{"compound": "Si(100)-(2×1):H, one H per surface dimer atom", "system": "reaction Si-H* + SiMe3(NEt2) → Si-SiMe3* + HNEt2 (ligand exchange on a hydrogen-ended surface), 1.18 nm² cell", "method": "r2SCAN+rVV10", "difference in zero-point energy between the transition state and the adsorbed state [eV]": 0.10, "difference in zero-point energy between the transition state and the separated reactants [eV]": 0.10, "change in zero-point energy on adsorption, before reaction [eV]": 0.00, "change in zero-point energy from the separated reactants to the separated products [eV]": 0.12}